According to SCAN, Ni3PO7 (space group R3m) (remark: not the ground state; doubtful) has an electronic DOS in a window of about ±0.4 eV centered on the Fermi energy of 0.530 states/eV per atom.
At the r2SCAN+SOC level, U2Ta (space group I4/mmm) shows an electronic DOS in a window of about ±0.2 eV centered on the Fermi energy of 2.187 states/eV per atom and an average vF of 2.064 10⁵ m/s.
According to rSCAN, scheelite-type KTcO4 (-1.6% biaxial strain parallel to (001)) has an elastic strain energy of 1.595 meV/atom and a mean in-plane normal stress in the tension-positive convention of -0.793 GPa.
At the r2SCAN level, Hf2ZrGeO8 (space group P-42m) shows a V/N of 10.6 Å3/atom.